cubic boron arsenide, phosphorus replacing arsenic (P_As), 1 × 10²⁰ neutral defects per cubic centimeter by PBEsol (partly with r2SCAN force constants) + T-matrix and Boltzmann transport (remark: the same calculation in r2SCAN missed its lab check) => lattice thermal conductivity κL at 300 K in the mass-only approximation for defect scattering 260 W/mK, lattice thermal conductivity at 300 K with defect scattering from force-constant changes only 882 W/mK
diamond cubic silicon (Fd-3m), substitutional magnesium (Mg_Si), charge state -2, free-carrier scattering neglected by PBEsol (partly with r2SCAN force constants) + T-matrix and Boltzmann transport (remark: the same calculation in r2SCAN missed its lab check on dopants that give free carriers) => κL at 300 K with 1 × 10¹⁷ defects/cm³ 131 W/mK, phononic thermal conductivity at 300 K with 1 × 10¹⁸ defects per cubic centimeter 128 W/mK, phonon thermal conductivity at 300 K and a defect density of 1 × 10¹⁹ cm⁻³ 112 W/mK, κ_latt(300 K) at a defect concentration of 1×10²⁰ cm⁻³ 70.0 W/mK, lattice thermal conductivity at 300 K for a defect concentration of 1 × 10²¹ cm⁻³ 28.3 W/mK
3C-silicon carbide, gadolinium replacing silicon (Gd_Si), charge state -1, free-carrier scattering neglected by PBEsol (partly with r2SCAN force constants) + T-matrix and Boltzmann transport (remark: the same calculation in r2SCAN missed its lab check on dopants that give free carriers; the defect's scattering is probably a little low; rough, as it's largely extrapolated to long waves; from a small supercell, whose images affect the defect strongly) => lattice thermal conductivity at 300 K for a defect concentration of 1 × 10²¹ cm⁻³ 43.7 W/mK
rhombohedral indium gallium zinc oxide (ZnInGaO4) (R3m), gold replacing indium (Au_In), ordered approximant, 1e20 defects/cc, each with charge +2, excl. free-carrier scattering, directional avg. by PBEsol (partly with r2SCAN force constants) + T-matrix and Boltzmann transport (remark: the same calculation in r2SCAN missed its lab check on dopants that give free carriers; the defect's scattering is probably a little low; the change in the bonds probably reaches beyond the atoms calculated; the real, disordered material conducts heat much less well) => lattice thermal conductivity at 300 K with defect scattering from force-constant changes only 19.9 W/mK
diamond (carbon), substitutional lithium (Li_C), charge state 0, 3 unpaired spins, defect concentration 1e20 cm⁻³ by r2SCAN + T-matrix and Boltzmann transport (remark: this method missed its lab check; leaves out scattering by the defect's spin or reorientation; rough, as an atom is too loosely held to be harmonic) => lattice thermal conductivity κL at 300 K for a boundary mean free path of 20 nm 63.2 W/mK, lattice thermal conductivity κL at 300 K for a boundary mean free path of 100 nm 175 W/mK, lattice thermal conductivity κL at 300 K for a boundary mean free path of 1000 nm 357 W/mK
B3 aluminum phosphide, molybdenum replacing aluminum (Mo_Al), +1 charge state with 2 unpaired e⁻, excluding scattering by free carriers by PBEsol (partly with r2SCAN force constants) + T-matrix and Boltzmann transport (remark: the same calculation in r2SCAN missed its lab check on dopants that give free carriers; the defect's scattering is probably a little low; leaves out scattering by the defect's spin or reorientation) => κL at 300 K with 1 × 10¹⁷ defects/cm³ 82.4 W/mK, phononic thermal conductivity at 300 K with 1 × 10¹⁸ defects per cubic centimeter 80.2 W/mK, phonon thermal conductivity at 300 K and a defect density of 1 × 10¹⁹ cm⁻³ 67.9 W/mK, κ_latt(300 K) at a defect concentration of 1×10²⁰ cm⁻³ 39.7 W/mK, lattice thermal conductivity at 300 K for a defect concentration of 1 × 10²¹ cm⁻³ 15.0 W/mK
zinc-blende GeSi, ruthenium replacing silicon (Ru_Si), ordered approximant, 1×10²⁶ neutral defects/m³ by PBEsol (partly with r2SCAN force constants) + T-matrix and Boltzmann transport (remark: the same calculation in r2SCAN missed its lab check; from a small supercell, whose images affect the defect strongly; the real, disordered material conducts heat much less well) => lattice thermal conductivity κL at 300 K in the mass-only approximation for defect scattering 61.3 W/mK, lattice thermal conductivity at 300 K with defect scattering from force-constant changes only 72.3 W/mK
alpha-Al2O3 (R-3c), Cl on O's site, charge +1, no free-carrier scattering, 1e20 defects/cm³, averaged over directions by r2SCAN + T-matrix and Boltzmann transport (remark: this method missed its lab check on dopants that give free carriers; the defect's scattering is probably a little low) => lattice thermal conductivity at 300 K with defect scattering from force-constant changes only 35.0 W/mK
zinc-blende indium phosphide, aluminum interstitial (Al_i), defect charge +3, concentration 1e20 cm⁻³, carrier-phonon scattering not included by HSE06 (partly with r2SCAN force constants) + T-matrix and Boltzmann transport (remark: the same calculation in r2SCAN missed its lab check on dopants that give free carriers; the defect's scattering is probably a little low) => lattice thermal conductivity κL at 300 K for a boundary mean free path of 20 nm 3.24 W/mK, lattice thermal conductivity κL at 300 K for a boundary mean free path of 100 nm 6.34 W/mK, lattice thermal conductivity κL at 300 K for a boundary mean free path of 1000 nm 12.9 W/mK
cubic magnesium oxide (MgO) (Fm-3m), gallium replacing magnesium (Ga_Mg), defect charge +1, concentration 1e20 cm⁻³, carrier-phonon scattering not included by r2SCAN + T-matrix and Boltzmann transport (remark: this method missed its lab check on dopants that give free carriers) => lattice thermal conductivity κL at 300 K in the mass-only approximation for defect scattering 45.5 W/mK
zinc-blende boron phosphide, germanium replacing boron (Ge_B), defect charge +1, concentration 1e20 cm⁻³, carrier-phonon scattering not included by r2SCAN + T-matrix and Boltzmann transport (remark: this method missed its lab check on dopants that give free carriers) => lattice thermal conductivity κL at 300 K for a boundary mean free path of 20 nm 27.0 W/mK, lattice thermal conductivity κL at 300 K for a boundary mean free path of 100 nm 59.1 W/mK, lattice thermal conductivity κL at 300 K for a boundary mean free path of 1000 nm 98.4 W/mK
beta-silicon nitride, germanium replacing silicon (Ge_Si), charge state 0, orientational average by PBEsol (partly with r2SCAN force constants) + T-matrix and Boltzmann transport (remark: the same calculation in r2SCAN missed its lab check; this method makes the pure crystal's conductivity far too high) => κL at 300 K with 1 × 10¹⁷ defects/cm³ 163 W/mK, phononic thermal conductivity at 300 K with 1 × 10¹⁸ defects per cubic centimeter 161 W/mK, phonon thermal conductivity at 300 K and a defect density of 1 × 10¹⁹ cm⁻³ 144 W/mK, κ_latt(300 K) at a defect concentration of 1×10²⁰ cm⁻³ 88.7 W/mK, lattice thermal conductivity at 300 K for a defect concentration of 1 × 10²¹ cm⁻³ 36.4 W/mK
wurtzite BeO (P63mc), N on O's site, charge -1, no free-carrier scattering, 1e20 defects/cm³, averaged over directions by HSE06 (partly with r2SCAN force constants) + T-matrix and Boltzmann transport (remark: the same calculation in r2SCAN missed its lab check on dopants that give free carriers; the change in the bonds probably reaches beyond the atoms calculated) => lattice thermal conductivity κL at 300 K in the mass-only approximation for defect scattering 377 W/mK
zinc-blende AlAs (F-43m), Zn on Al's site, charge -1, no free-carrier scattering, 1e20 defects/cm³ by r2SCAN + T-matrix and Boltzmann transport (remark: this method missed its lab check on dopants that give free carriers) => lattice thermal conductivity κL at 300 K in the mass-only approximation for defect scattering 66.5 W/mK
diamond-cubic germanium (Fd-3m), substitutional antimony (Sb_Ge), defect charge +1, concentration 1e20 cm⁻³, carrier-phonon scattering not included by HSE06 (partly with r2SCAN force constants) + T-matrix and Boltzmann transport (remark: the same calculation in r2SCAN missed its lab check on dopants that give free carriers) => lattice thermal conductivity κL at 300 K in the mass-only approximation for defect scattering 57.6 W/mK, lattice thermal conductivity at 300 K with defect scattering from force-constant changes only 63.4 W/mK
wurtzite GaN (P63mc), Mn on Ga's site, charge -1, 5 unpaired electrons, no free-carrier scattering, 1e20 defects/cm³, averaged over directions by r2SCAN + T-matrix and Boltzmann transport (remark: this method missed its lab check on dopants that give free carriers; the defect's scattering is probably a little low; leaves out scattering by the defect's spin or reorientation) => lattice thermal conductivity κL at 300 K for a boundary mean free path of 20 nm 18.6 W/mK, lattice thermal conductivity κL at 300 K for a boundary mean free path of 100 nm 46.6 W/mK, lattice thermal conductivity κL at 300 K for a boundary mean free path of 1000 nm 99.8 W/mK
2H-aluminum nitride, carbon replacing nitrogen (C_N), defect conc. 1E20/cm³, zero charge, 1 unpaired e⁻, directional avg. by r2SCAN + T-matrix and Boltzmann transport (remark: this method missed its lab check; leaves out scattering by the defect's spin or reorientation) => lattice thermal conductivity κL at 300 K in the mass-only approximation for defect scattering 343 W/mK, lattice thermal conductivity at 300 K with defect scattering from force-constant changes only 126 W/mK
zinc-blende gallium phosphide, arsenic replacing gallium (As_Ga), 1 × 10²⁰ neutral defects per cubic centimeter by HSE06 (partly with r2SCAN force constants) + T-matrix and Boltzmann transport (remark: the same calculation in r2SCAN missed its lab check; from a small supercell, whose images affect the defect strongly; the force constants are rough) => lattice thermal conductivity κL at 300 K for a boundary mean free path of 20 nm 6.00 W/mK, lattice thermal conductivity κL at 300 K for a boundary mean free path of 100 nm 11.3 W/mK, lattice thermal conductivity κL at 300 K for a boundary mean free path of 1000 nm 17.0 W/mK
B3 aluminum antimonide, gallium replacing aluminum (Ga_Al), 1 × 10²⁰ neutral defects per cubic centimeter by r2SCAN + T-matrix and Boltzmann transport (remark: this method missed its lab check) => lattice thermal conductivity κL at 300 K in the mass-only approximation for defect scattering 48.7 W/mK, lattice thermal conductivity at 300 K with defect scattering from force-constant changes only 60.8 W/mK
m-hafnium oxide, aluminum replacing hafnium (Al_Hf), +1 charge state, 1 × 10²⁰ defects per cm³, excluding scattering by free carriers, isotropic average by r2SCAN + T-matrix and Boltzmann transport (remark: this method missed its lab check on dopants that give free carriers; the host's anharmonic force constants fit less well than usual) => lattice thermal conductivity κL at 300 K in the mass-only approximation for defect scattering 12.2 W/mK
cubic boron nitride (BN) (F-43m), sulfur replacing nitrogen (S_N), charge state +1, free-carrier scattering neglected by HSE06 (partly with r2SCAN force constants) + T-matrix and Boltzmann transport (remark: the same calculation in r2SCAN missed its lab check on dopants that give free carriers; the defect's scattering is probably a little low) => κL at 300 K with 1 × 10¹⁷ defects/cm³ 904 W/mK, phononic thermal conductivity at 300 K with 1 × 10¹⁸ defects per cubic centimeter 894 W/mK, phonon thermal conductivity at 300 K and a defect density of 1 × 10¹⁹ cm⁻³ 821 W/mK, κ_latt(300 K) at a defect concentration of 1×10²⁰ cm⁻³ 564 W/mK, lattice thermal conductivity at 300 K for a defect concentration of 1 × 10²¹ cm⁻³ 267 W/mK
monoclinic gallium oxide, nitrogen replacing oxygen (N_O), N off-center from the threefold O site adjoining two tetrahedrally coordinated Ga, charge state +1, direction-averaged, excluding scattering by free carriers by HSE06 (partly with r2SCAN force constants) + T-matrix and Boltzmann transport (remark: the same calculation in r2SCAN missed its lab check on dopants that give free carriers; the defect's scattering is probably a little low) => κL at 300 K with 1 × 10¹⁷ defects/cm³ 16.2 W/mK, phononic thermal conductivity at 300 K with 1 × 10¹⁸ defects per cubic centimeter 16.2 W/mK, phonon thermal conductivity at 300 K and a defect density of 1 × 10¹⁹ cm⁻³ 16.1 W/mK, κ_latt(300 K) at a defect concentration of 1×10²⁰ cm⁻³ 14.7 W/mK, lattice thermal conductivity at 300 K for a defect concentration of 1 × 10²¹ cm⁻³ 10.2 W/mK
wurtzite zinc oxide, fluorine replacing oxygen (F_O), +1 charge state, 1 × 10²⁰ defects per cm³, excluding scattering by free carriers, isotropic average by PBEsol (partly with r2SCAN force constants) + T-matrix and Boltzmann transport (remark: the same calculation in r2SCAN missed its lab check on dopants that give free carriers; the defect's scattering is probably a little low) => lattice thermal conductivity κL at 300 K for a boundary mean free path of 20 nm 9.19 W/mK, lattice thermal conductivity κL at 300 K for a boundary mean free path of 100 nm 17.3 W/mK, lattice thermal conductivity κL at 300 K for a boundary mean free path of 1000 nm 28.4 W/mK